Computed values

Calculations on a (100)-oriented slab of ordered W0.5Mo0.5Si2 (about 8 Å thick ({001} on the underlying tetragonal axes)) with DFT (r2SCAN) yield a near-Fermi-level density of states (DOS, window half-width ≈ 0.2 eV) of 0.417 states/eV per atom.
Calculations on BaYAs (space group I4/mmm) with DFT-PBE yield a near-Fermi-level density of states (DOS, window half-width ≈ 0.2 eV) of 1.035 states/eV per atom.
Calculations on the (110) surface of Ni2MnIn (space group Fm-3m) (8.4 Å film) with DFT-PBEsol yield a near-Fermi-level density of states (DOS, window half-width ≈ 0.2 eV) of 0.680 states/eV per atom, a spin polarization near the Fermi level of -18.20 % and a largest local magnetic moment (spin contribution) of 3.616 μ_B.
Calculations on a (100)-oriented FeB-type TiSi surface (6.5 Å film) with DFT (LDA) (remark: doubtful) yield a near-Fermi-level density of states (DOS, window half-width ≈ 0.2 eV) of 0.594 states/eV per atom.
Calculations on a (10-10)-oriented Au2CuSn3 surface (space group P-3m1) (3.7 Å film) with DFT-PBEsol (remark: doubtful) yield a near-Fermi-level density of states (DOS, window half-width ≈ 0.2 eV) of 0.587 states/eV per atom.
Calculations on MgBC (space group P-6m2) with PW91 yield a near-Fermi-level density of states (DOS, window half-width ≈ 0.2 eV) of 0.163 states/eV per atom and a mean Fermi speed of 11.74 10⁵ m/s.
Calculations on AuIn (space group P4/mmm) with DFT-PBE yield a near-Fermi-level density of states (DOS, window half-width ≈ 0.2 eV) of 0.310 states/eV per atom and a mean Fermi speed of 11.60 10⁵ m/s.
Calculations on NbWS4 (space group Cm) with DFT (LDA) yield a near-Fermi-level density of states (DOS, window half-width ≈ 0.2 eV) of 0.451 states/eV per atom.
Calculations on a (11-20)-oriented AlB2-type TiB2 surface (9.1 Å film) with DFT (r2SCAN) yield a near-Fermi-level density of states (DOS, window half-width ≈ 0.2 eV) of 0.438 states/eV per atom.
Calculations on a (110)-oriented TaRe2 surface (space group I4/mmm) (11.1 Å film) with DFT-PBEsol yield a near-Fermi-level density of states (DOS, window half-width ≈ 0.2 eV) of 0.890 states/eV per atom.
With r²SCAN+rVV10, we obtain for a (100) film of BaIn4 (about 7 Å thick) (remark: doubtful) a near-Fermi-level density of states (DOS, window half-width ≈ 0.2 eV) of 0.684 states/eV per atom.
With PBE+D3(BJ), we obtain for a sheet of NbSnS4 (space group C2/m) (2 layers) a near-Fermi-level density of states (DOS, window half-width ≈ 0.2 eV) of 0.439 states/eV per atom.
Calculations on a (001)-oriented Cr3S4-type FeTi2S4 surface (space group C2/m) (10.5 Å film) with DFT-PBE yield a near-Fermi-level density of states (DOS, window half-width ≈ 0.2 eV) of 0.792 states/eV per atom, a spin polarization near the Fermi level of -55.33 % and a largest local magnetic moment (spin contribution) of 2.682 μ_B.
Calculations on a (11-20)-oriented Ti2CN surface (space group R-3m) (9.1 Å film) with DFT-PBE yield a near-Fermi-level density of states (DOS, window half-width ≈ 0.2 eV) of 0.471 states/eV per atom.
Calculations on WMo2CrN4 (space group P-3m1) with DFT (r2SCAN) yield a near-Fermi-level density of states (DOS, window half-width ≈ 0.2 eV) of 0.430 states/eV per atom.
With DFT-PBEsol, we obtain for a (100)-oriented MoP2 surface (space group C2/m) (7.4 Å film) a near-Fermi-level density of states (DOS, window half-width ≈ 0.2 eV) of 0.446 states/eV per atom.